First-principles data

When Cs2TeO4 (space group I-42m) is calculated with r2SCAN+D3(BJ)-ATM, the lowest zone-center optical phonon frequency (negative if imaginary) is 13.76 cm-1, the direction-averaged optical dielectric constant is 2.095, the direction-averaged n(0) is 1.447 and the birefringence Δn (ne − no) is -0.012. When Y2NiAuC (space group P4/mmm) is calculated with GGA-PBEsol, the elastic modulus C33 is 298.4 GPa, the elastic modulus C44 is 40.64 GPa, the orientationally averaged unscreened plasma frequency is 4.543 eV, the free-carrier plasma energy in the ab plane is 3.966 eV, the intraband plasma frequency ωp (E ∥ c) is 5.520 eV and the orientation-averaged ρλ product is 11.49 10⁻¹⁶ Ω m². When HfNb2C3 (space group P-3m1) is calculated with LAK, the density of states within about 0.2 eV of the Fermi energy is 0.269 states/eV per atom. We ran GGA-PBEsol on HfZrSn2As2 (space group P4mm) and found that its mean atomic volume is 21.0 A^3/atom. When Sr2LuAsO6 (space group C2/m) is calculated with HSE06, the calculated band gap Eg is 5.57 eV. We ran LDA on MoRu2 (space group P6_3/mmc) and found that its density of states within about 0.2 eV of the Fermi energy is 0.912 states/eV per atom. We ran HSE06 on MgScPtCu (space group F-43m) and found that its density of states within about 0.2 eV of the Fermi energy is 0.485 states/eV per atom and its avg. Fermi velocity vF is 7.144 10⁵ m/s. When ZnPb2Sn2Te5 (space group Imm2) is calculated with GGA-PBEsol, the mean atomic volume is 30.2 A^3/atom. We ran PET-MAD-S 1.6+D3(BJ) (machine-learned potential) on 1T-HfSe2 (space group P-3m1) and found that its mean atomic volume is 25.1 A^3/atom. When La7In (space group Fm-3m) is calculated with LAK, the density of states within about 0.2 eV of the Fermi energy is 1.353 states/eV per atom. We ran r²SCAN on Hf2ZrCN2 (space group I4/mmm) and found that its density of states within about 0.2 eV of the Fermi energy is 0.228 states/eV per atom, its orientationally averaged unscreened plasma frequency is 6.360 eV, its free-carrier plasma energy in the ab plane is 7.166 eV, its intraband plasma frequency ωp (E ∥ c) is 4.317 eV, its orientation-averaged ρλ product is 11.23 10⁻¹⁶ Ω m² and its ρ0λ within the basal plane is 9.038 10⁻¹⁶ Ω m². When CaLaPdZn (space group Amm2) is calculated with GGA-PBEsol, the ΔHf is -0.50 eV per atom. We ran GGA-PBEsol on CaPb4Se4S (space group I4/m) and found that its aggregate shear-wave velocity VS is 2.010 km/s and its Debye temperature derived from elastic moduli is 220.9 K. When Sc2InGa3N6 (space group Pm) is calculated with HSE06, the average distance between Ga and its 6 nearest neighbours is 2.150 Å. When HgGa4As4Te (space group R3m) is calculated with PET-OMat-S (machine-learned potential), the elastic modulus C44 is 20.83 GPa, the Poisson's ratio (Voigt–Reuss–Hill average) is 0.282, the aggregate compressional wave velocity VP is 3.892 km/s, the aggregate shear-wave velocity VS is 2.144 km/s and the Debye temperature derived from elastic moduli is 240.1 K. We ran HSE06 on theta-Al2O3 (space group C2/m) (+1% biaxial strain in the (001) plane) and found that its calculated band gap Eg is 6.44 eV. As measured, unstrained Al2O3 (θ, C2/m) has a band gap of 7.4 eV. When In4Al2PSb5 (space group P3m1) (+3% biaxial strain in the (0001) plane) is calculated with GGA-PBEsol, the lowest zone-center optical phonon frequency (negative if imaginary) is 24.01 cm-1. We ran rigid-ion Morse (force field) on Ca2ZnO3 (space group Immm) (remark: without LO-TO splitting) and found that its highest Γ-point phonon frequency is 761 cm-1. We ran MACE-MPA-0 (machine-learned potential) on TaMoIr2 (space group Pmmm) and found that its VRH shear modulus G is 136.1 GPa, its isotropic Young's modulus in the Voigt–Reuss–Hill (VRH) scheme is 353.1 GPa, its Poisson's ratio (Voigt–Reuss–Hill average) is 0.297, its aggregate compressional wave velocity VP is 5.179 km/s, its aggregate shear-wave velocity VS is 2.783 km/s and its Debye temperature derived from elastic moduli is 370.1 K. When Li2BaCaSb2 (space group P-3m1) is calculated with GGA-PBEsol, the elastic modulus C33 is 62.28 GPa, the elastic modulus C44 is 30.23 GPa, the Poisson's ratio (Voigt–Reuss–Hill average) is 0.185, the aggregate compressional wave velocity VP is 4.127 km/s, the aggregate shear-wave velocity VS is 2.565 km/s and the Debye temperature derived from elastic moduli is 280.3 K. We ran r²SCAN on AgBSe2 (space group Cc) (pressure: 4 GPa) (remark: doubtful: this method may have relaxed the cell to another structure than the given one) and found that its static relative permittivity is 9.8. When Si5C4Ge (space group Cm) is calculated with HSE06, the ΔHf is 0.02 eV per atom. We ran HSE06 on Fe2RuZn3 (space group P4/mmm) (remark: doubtful: the cell isn't fully relaxed) and found that its mean atomic volume is 13.7 A^3/atom. When Pb3Sn3SeS5 (space group Cm) is calculated with rVV10, the highest Γ-point phonon frequency of the simulation cell is 222.5 cm-1 and the formation energy referenced to the R3m phases of PbSnSe2 and PbSnS2 is 0.913 meV/atom.